First-principles data

## GaSb, B(Ga) defect, neutral charge state
r2SCAN results
on-site IFC of B (isotropic): 8.2 eV/Å²

## cubic BN (F-43m)
r2SCAN results
on-site IFC of B (isotropic): 33.1 eV/Å²

## bixbyite In2O3 (Ia-3), B(In) defect, neutral B_In, C2 host site, B relaxed into an interstitial-vacancy-like configuration
HSE06 results
on-site force constant of B along the softest direction: 17.7 eV/Å²
intermediate principal value of the onsite force-constant tensor Φ_ii of the boron atom: 38.2 eV/Å²
on-site IFC of B (stiffest axis): 42.4 eV/Å²

## wurtzite AlN (P63mc), interstitial B, charge +3
HSE06 results
remark: from a small supercell, whose images affect the defect strongly
on-site force constant of B along the softest direction: 16.5 eV/Å²
intermediate principal value of the onsite force-constant tensor Φ_ii of the boron atom: 35.5 eV/Å²
on-site IFC of B (stiffest axis): 35.6 eV/Å²

## MgO, B(Mg) defect, uncharged, unpaired electrons: 1, B shifted off its ideal site
r2SCAN results
on-site force constant of B along the softest direction: 17.2 eV/Å²
intermediate principal value of the onsite force-constant tensor Φ_ii of the boron atom: 17.2 eV/Å²
on-site IFC of B (stiffest axis): 19.0 eV/Å²

## GaN, B(i) defect, charge state +3
r2SCAN results
on-site force constant of B along the softest direction: 16.0 eV/Å²
intermediate principal value of the onsite force-constant tensor Φ_ii of the boron atom: 32.3 eV/Å²
on-site IFC of B (stiffest axis): 32.3 eV/Å²

## GaAs, B(As) defect, charge state -2
PBEsol results
on-site IFC of B (isotropic): 13.3 eV/Å²

## monoclinic ZrO2, B(Zr) defect, net charge -1, off-centre B in the optimised geometry, akin to an interstitial with an adjacent vacancy
HSE06 results
on-site force constant of B along the softest direction: 17.0 eV/Å²
intermediate principal value of the onsite force-constant tensor Φ_ii of the boron atom: 41.6 eV/Å²
on-site IFC of B (stiffest axis): 55.1 eV/Å²

## InP, B(P) defect, charge state -2
PBEsol results
on-site IFC of B (isotropic): 11.8 eV/Å²

## 4H-SiC, B(C) defect, -1 charged defect on a quasi-cubic C site of the 4H lattice
PBEsol results
on-site force constant of B along the softest direction: 25.6 eV/Å²
intermediate principal value of the onsite force-constant tensor Φ_ii of the boron atom: 26.0 eV/Å²
on-site IFC of B (stiffest axis): 26.0 eV/Å²

## rhombohedral GaInZnO4 (R3m), B(Ga) defect, ordered host, defect in charge state 0
r2SCAN results
on-site force constant of B along the softest direction: 19.0 eV/Å²
intermediate principal value of the onsite force-constant tensor Φ_ii of the boron atom: 19.0 eV/Å²
on-site IFC of B (stiffest axis): 24.1 eV/Å²

## C (Fd-3m), interstitial B, charge +1
HSE06 results
remark: from a small supercell, whose images affect the defect strongly
on-site force constant of B along the softest direction: 9.8 eV/Å²
intermediate principal value of the onsite force-constant tensor Φ_ii of the boron atom: 53.1 eV/Å²
on-site IFC of B (stiffest axis): 78.7 eV/Å²